DFT results

Within DFT (r2SCAN), In5 Mg1 Sc6 [Immm] is found to have an elastic constant (C11) of 141 GPa, an elastic constant (C12) of 66.2 GPa, an elastic constant (C13) of 5.3 GPa, an elastic constant (C22) of 79.8 GPa, an elastic constant (C23) of 63.5 GPa and an elastic constant (C33) of 138 GPa.
Ca1 Mg5 Zn2 [Immm] was studied in DFT (r2SCAN), where its interband ε2 (0.5 eV) equals 48, its interband ε2 (0.75 eV) equals 40, its interband ε2 (1 eV) equals 44, its interband ε2 (1.25 eV) equals 39, its interband ε2 (1.5 eV) equals 35 and its interband ε2 (2 eV) equals 19.
Ca(HSeO3)2·H2O [P-1] was studied in DFT (r2SCAN), where its mean Bader charge (Ca) equals 1.67 e, its mean Bader charge (H) equals 0.64 e, its mean Bader charge (Se) equals 2.08 e and its mean Bader charge (O) equals -1.20 e.
ScNiB4 [Pbam] was studied in DFT (r2SCAN), where its shear modulus equals 155 GPa, its Young's modulus equals 377 GPa, its Poisson ratio equals 0.21, its density equals 4.66 g/cm³, its hydrostatic bulk modulus equals 217 GPa and its universal anisotropy index equals 0.41.
Cs1 O3 Y1 Zn1 [Cmcm] was studied in DFT (r2SCAN), where its energy above hull equals 22 meV/atom, its cohesive energy equals 4.93 eV/atom and its density equals 5.12 g/cm³.
Within r2SCAN shifted to the HSE06 gap, X1-holmium monosilicate (remark: 4f levels left out) is found to have an onset of direct absorption at 1 per μm of 6.87 eV, a theoretical onset above band gap of 0.36 eV, an onset of direct absorption at 10 per μm of 7.37 eV, a direct absorption at 589 nm of 0.00 per μm and an efficiency of an ideal solar cell 0.5 μm thick by direct absorption of 0.0 %.
Mo1 Nb3 V8 [P3m1] was studied in DFT (r2SCAN), where its interband ε2 (3 eV) equals 20 and its interband ε2 (5 eV) equals 12.
F4 Li1 Na1 Zn1 [Cmcm] was studied in DFT (r2SCAN), where its electrons per atom (filled shells, Zn 3d) equals 9.9, its band centre from the valence band top (filled shells, Zn 3d) equals -2.52 eV, its electrons per atom (filled shells, F 2p) equals 5.8 and its band centre from the valence band top (filled shells, F 2p) equals -1.51 eV.
Within r2SCAN+U+rVV10, F6 Fe1 Hg3 O2 [R-3m] is found to have a log moment slope with log volume of 1.50 and a hydrostatic bulk modulus of 80.4 GPa.
Ag1 Ca2 Sb2 [C2/m] was studied in r2SCAN+rVV10, where its field gradient Vzz (Ag) equals 6.16 ×10²¹ V/m² and its field gradient's asymmetry (Ag) equals 0.86.
Ag1 F7 In2 [R-3m] was studied in DFT (r2SCAN), where its bulk modulus equals 92 GPa.
Ru5Al6Ge [Immm] was studied in DFT (r2SCAN), where its reflectance (450 nm) equals 46 %, its reflectance (550 nm) equals 52 %, its reflectance (633 nm) equals 54 % and its reflectance (650 nm) equals 54 %.
Within r2SCAN+rVV10, As3 Ba7 [P6_3mc] is found to have a nearest neighbours (Ba–As) of 3.29 Å.
Within r2SCAN+U, MnOF [P41212] is found to have a bulk modulus of 170 GPa.
Within DFT (r2SCAN), Ga1 Hf1 Ir1 Ru1 [F-43m] is found to have a sunlight absorbed by an opaque piece of 49 %, a daylight through a 10 nm film of 19 % and a mean interband ε2 from 800 to 2500 nm of 18.
Within DFT (r2SCAN), GaOF [P41212] is found to have a mean Bader basin volume (Ga) of 7.4 Å³, a mean Bader basin volume (O) of 13.3 Å³ and a mean Bader basin volume (F) of 12.7 Å³.
Within r2SCAN+rVV10 shifted to the HSE06 gap, C14H12InN5O8 [Aea2] is found to have an onset of direct absorption at 1 per μm of 4.38 eV, a theoretical onset above band gap of 0.09 eV, an onset of direct absorption at 10 per μm of 5.33 eV, a direct absorption at 589 nm of 0.00 per μm and an efficiency of an ideal solar cell 0.5 μm thick by direct absorption of 0.0 %.
C26H20B2Br2N4O4 [P-1] was studied in r2SCAN+rVV10, where its distance to the next valence band equals 0.07 eV.
cubic CsSnBr3 [Pm-3m] was studied in r2SCAN+rVV10 shifted to the HSE06 gap, where its direct absorption at 589 nm equals 14 per μm and its efficiency of an ideal solar cell 0.5 μm thick by direct absorption equals 21.8 %.
Al3 C3 Cr2 W4 [C2/c] was studied in DFT (r2SCAN), where its mean Bader charge (W) equals 0.29 e, its mean Bader charge (Cr) equals 0.68 e, its mean Bader charge (Al) equals 0.75 e and its mean Bader charge (C) equals -1.60 e.
Fe1 Mo1 V2 [P4/mmm] was studied in DFT (r2SCAN), where its interband ε2 (3 eV) equals 22 and its interband ε2 (5 eV) equals 12.
O6 Ta2 V1 [C2/m] was studied in r2SCAN+U, where its sizes of spin moments (with spin-orbit coupling, V) equals 2.26 μB.
Within r2SCAN+rVV10, Ag2 S2 Se1 Te1 [Cc] is found to have a shear modulus of 9.0 GPa, a Young's modulus of 24.1 GPa, a Poisson ratio of 0.34, a density of 5.75 g/cm³, a hydrostatic bulk modulus of 16.5 GPa and a universal anisotropy index of 4.9.
Within hybrid DFT (HSE06), Li4 O6 Rh1 Si1 [C2] is found to have a theoretical least direct gap of 1.48 eV.